Simulation summary

r2SCAN meta-GGA run on B substituting for Si at the metastable form of the coincidence interface of Si-terminated NiSi2(111) with N-terminated TiN(111), one solute atom per 0.88 nm², matched at 7:12 surface cells, rotated by 10.9°, TiN strained by -2.8% and -2.8% (remark: not checked against measurements; an idealized interface, with no sites tried inside the TiN; the clean interface may be only metastable; the fracture surfaces are metastable; the conductor would break within itself first) finished: free-surface segregation energy from a substitutional site in bulk NiSi2 (negative if bound), solute on the NiSi2 fracture surface = -0.45 eV